{"formula": "gaseous Sn(dmamp)⁻", "case": "triplet, rearranged, anion of: (1-dimethylamino-2-methyl-2-propoxo)tin", "xc": "ωB97M-V//ωB97X-D3(BJ)", "remark": "the singlet is spin-contaminated, so the true gap is probably about twice this", "S–T gap E_singlet − E_triplet (without ZPVE) [eV]": 0.16}